the reactant complex of the gas-phase protolysis Sc(acac)3 + CH3OH → Sc(CH3O)(acac)2 + Hacac (singlet; Hacac: acetylacetone (enol), acac: acetylacetonate) was studied in ωB97X-D3(BJ), where its d(Sc–O) for the bond broken by the reaction equals 2.08 Å, its MBO(Sc–O) for the bond broken during the reaction equals 0.82, its d(H–O) for the bond broken by the reaction equals 0.97 Å, its MBO(H–O) for the bond broken during the reaction equals 0.94, its Sc–O distance (bond formed in the reaction) equals 4.14 Å and its MBO(Sc–O) for the bond formed during the reaction equals 0.00.